Computed values

r²SCAN gives GdIrO₃ (space group Pnma) a highest magnetic moment on any atom of 6.88 μB, a spontaneous magnetization of 0.00 T and an energy advantage of parallel spin alignment over the best alternative arrangement of -1 meV per magnetic atom.
r2SCAN+rVV10 gives Y₄TiSb₅ (space group Pmmn) an E_f of -1.22 eV/atom.
r²SCAN predicts that SrNbO₂ (space group I4/mmm) has an E_f of -2.62 eV/atom.
r²SCAN gives YCo₃Si (space group I4mm) a highest magnetic moment on any atom of 1.88 μB, a spontaneous magnetization of 0.00 T, a magnitude of the spin polarisation of the Fermi-level density of states of 0.00 % and an energy advantage of parallel spin alignment over the best alternative arrangement of -64 meV per magnetic atom.
r2SCAN+rVV10 predicts that Cs₅Ag₅ZnAs₄ (space group P2₁/m) has an E_f of -0.40 eV/atom.
r²SCAN gives YCoIn₂ (space group Pmma) a calculated VBM–CBM gap of 0.00 eV.
r2SCAN+rVV10 predicts that ordered Mg₀.₄Cd₀.₆S (space group Cmc2₁) has an incompressibility of 62 GPa.
r²SCAN gives Sr3FeN3 (space group P21/c) a density of 4.73 g/cm3 and an atomization energy per atom of 4.23 eV/atom.
r2SCAN+U gives LiVO₂ (space group C2/m) (remark: the magnetic order is undecided) a magnetic moment of 0.00 Bohr magnetons per atom.
r²SCAN predicts that the (110) face of PtSO₄ (platinum(II) sulfate) (space group Im3̄m) has a surface energy of 0.20 J m-2.
r²SCAN predicts that the (010) surface of Ca5Nb3O12 (space group P21/c) has a surface energy of 1.05 J m-2.
r2SCAN+U gives NiGaCrO4 (space group Imma) an incompressibility of 214 GPa.